Computed values

Compound  Space group  Case  Functional  Remark  3D migration barrier [eV]
In$_{5}$Te$_{6}$  C2/m, monoclinic  Te$_\text{i}$ diffusion, path: the easiest that leads in all three directions  r2SCAN+rVV10 on a learned potential's paths  -  1.27
MgMn$_{3}$Rh$_{4}$  Pmmm, orthorhombic  V$_\text{Rh}$ migration, path: the easiest that leads in all three directions  r2SCAN on a learned potential's paths  -  2.69
YAl$_{2}$Si$_{2}$  P-3m1, trigonal  Al$_\text{i}$ diffusion, path: the easiest that leads in all three directions  r2SCAN on a learned potential's paths  -  3.23
monoclinic nickel tungstate  -  V$_\text{Ni}$ migration, ion charge: 2, path: the easiest that leads in all three directions  r2SCAN+U on a learned potential's paths  -  2.66
CaMgAu  Pnma, orthorhombic  V$_\text{Au}$ migration, path: the easiest that leads in all three directions  r2SCAN on a learned potential's paths  -  2.53
Ruddlesden-Popper bilayer calcium ruthenate  -  V$_\text{O}$ migration, path: the easiest that leads in all three directions  r2SCAN on a learned potential's paths  -  2.14
β-yttrium pyrosilicate  C2/m, monoclinic  V$_\text{Y}$ migration, ion charge: 3, path: the easiest that leads in all three directions  r2SCAN on a learned potential's paths  -  3.06
GdNiO3  Pnma  O migration by the vacancy mechanism, path: the easiest that leads in all three directions  r2SCAN+U on a learned potential's paths  -  0.93
Ca$_{6}$AuIn$_{2}$  P4$_{2}$/mnm, tetragonal  V$_\text{Ca}$ migration, path: the easiest that leads in all three directions  r2SCAN on a learned potential's paths  -  0.97
delafossite LaCuO$_{2}$  R-3m, rhombohedral  V$_\text{Cu}$ migration, ion charge: 1, path: the easiest that leads in all three directions  r2SCAN on a learned potential's paths  -  4.53
Y$_{6}$MoO$_{12}$  R-3, rhombohedral  V$_\text{O}$ migration, ion charge: -2, path: the easiest that leads in all three directions  r2SCAN on a learned potential's paths  The barrier in all three directions came out 0.07 eV below that of the easiest path, which can't be so. The two calculations differ in their size corrections or in the hops that they took to DFT, and both are that unsure  0.76
Sc5GeS4  I4/m  S migration by the interstitial mechanism, path: the easiest that leads in all three directions  r2SCAN on a learned potential's paths  -  0.50